With HSE06, we obtain for ordered BeS0.2Te0.8 [No. 160] (+1% isotropic strain within the (10-10) plane) a lattice parameter c of 47.91 angstrom, a density ρ of 4.648 g/cm³, an average nearest-neighbor distance of 2.333 angstrom, a d_min(Te–first shell) of 2.402 angstrom, a longest Te–X distance (X = first-shell neighbor) of 2.457 angstrom and an out-of-plane strain normal to (10-10) of -0.507 %. With HSE06, we obtain for LiBa2AgP2 [No. 187] a cell volume per atom of 26 Å³/atom. With HSEsol+SOC, we obtain for W2Al [I4/mmm] (on the lattice of V2Al) a calculated bandgap energy of 0.0 eV. With SG4, we obtain for Cd4ZnHgSe6 [No. 8] (remark: doubtful: the gap is so narrow that the bands may be inverted) a conduction-band effective mass of 0.03 m_e. With HSE06, we obtain for NaLi2LaP2 [No. 164] a calculated lowest direct band-gap energy E_dir of 1.759 eV. Calculations on Sn2GeSe3 [P3m1] with LDA yield an elastic stiffness c44 of 31.95 GPa, a Poisson's ratio from the Hill-averaged bulk and shear moduli of 0.273, a longitudinal wave speed cL in a polycrystal of 3.705 km s⁻¹, a S-wave velocity of the polycrystalline material of 2.070 km s⁻¹ and an elastic-constant Debye temperature TD of 237.0 K. With r²SCAN, we obtain for Cu3AsSe4 [No. 215] (under 1 GPa) a density of states N(E) averaged over approximately EF ± 0.2 eV of 0.351 states/eV per atom. Calculations on ordered In0.25Ga0.5Al0.25Sb [No. 38] with PET-OMat-S (machine-learned potential) yield a cell volume per atom of 32 Å³/atom. With PET-OMat-S (machine-learned potential), we obtain for Heusler Co2MnSb a lowest ω_opt(Γ) (< 0 if imaginary) of 189.4 cm⁻¹. Calculations on Ta3MoSnP3 [No. 38] with PET-OMAD-S (machine-learned potential) yield a modulus of rigidity (Hill average) of 82.37 GPa, a VRH Young's modulus of 214.0 GPa, a Poisson's ratio from the Hill-averaged bulk and shear moduli of 0.299, a longitudinal wave speed cL in a polycrystal of 5.177 km s⁻¹, a S-wave velocity of the polycrystalline material of 2.772 km s⁻¹ and an elastic-constant Debye temperature TD of 362.3 K. With r²SCAN, we obtain for Ti2NbN3 [Immm] a formation enthalpy of -1.7 eV atom⁻¹. With HSE06+BSE, we obtain for CdI2-type silicon disulfide an Eb (lowest direct exciton) of 0.354 eV. Calculations on ThSi2-type yttrium disilicide (biaxially strained by +1.5% in the (001) plane, cell otherwise fixed) with PET-OMat-S (machine-learned potential) yield a total energy per atom referenced to zero strain of 4.727 meV/atom and a mean in-plane stress σ∥ (positive = tensile) of 2.514 GPa. With r²SCAN, we obtain for V3Zn4 [P6/mmm] a density ρ of 6.943 g/cm³, an average nearest-neighbor distance of 2.528 angstrom, a cell length a of 4.822 angstrom, a lattice parameter c of 4.921 angstrom and an average distance from the Zn site to its first coordination shell of 2.863 angstrom. Calculations on Ca3Zn3S5Se [No. 156] with AK13 yield a calculated bandgap energy of 3.1 eV. Calculations on Al3NPAs [Imm2] (at 10 GPa) with GGA-PBEsol (remark: without LO-TO splitting) yield a highest-frequency Γ mode without LO–TO splitting of 600 cm⁻¹. With HSE06, we obtain for BeCdSn2SbAs3 [No. 8] (-3.6% isotropic strain within the (001) plane) (remark: doubtful: the gap is so narrow that the bands may be crossed or inverted) a calculated bandgap energy of 0.1 eV. With r²SCAN, we obtain for SrYCuS3 [No. 63] (remark: without LO-TO splitting) a highest-frequency Γ mode without LO–TO splitting of 303 cm⁻¹. Calculations on ordered Mg0.75Zn0.25O [No. 25] (-1.5% isotropic strain within the (001) plane) with PET-OMat-S (machine-learned potential) yield an average lattice thermal conductivity at 300 K of 25.05 W m-1 K-1 and a lattice thermal conductivity (κxx + κyy + κzz)/3 at 300 K with one isotope per element of 25.88 W m-1 K-1. With RPA@r2SCAN, we obtain for LiBaOH [No. 129] a formation enthalpy of -1.7 eV atom⁻¹. With SCAN, we obtain for ordered RbLiTe0.75Se0.25 [No. 107] a calculated bandgap energy of 2.8 eV. With r²SCAN, we obtain for Ba4Mg2PtAuSn4 [No. 44] a density ρ of 6.084 g/cm³, an average nearest-neighbor distance of 3.006 angstrom, a cell length a of 4.822 angstrom, a lattice constant b of 20.11 angstrom, a lattice parameter c of 8.244 angstrom and an average of the 3 shortest interatomic distances from the Pt site of 2.689 angstrom. With r²SCAN, we obtain for Ti2CO [No. 160] a (ρλ)_ab of 31.16 10⁻¹⁶ Ω m² and a ρ × λ parallel to the c axis of 64.68 10⁻¹⁶ Ω m². Calculations on Cu3Au-type Mn3Ge (ε_[001] = +2.4%, uniaxial) with SCAN+rVV10 yield a cell volume per atom of 13 Å³/atom.